Q: What does vdW-DF3-opt1 give for RbInAsH (P6<sub>3</sub>mc)?
A: The shear modulus (VRH average) is 18.89 GPa, the Young's modulus E in the Hill approximation is 46.79 GPa, the elastic stiffness c11 is 64.87 GPa, the elastic stiffness c12 is 26.62 GPa and the elastic stiffness c13 is 16.22 GPa.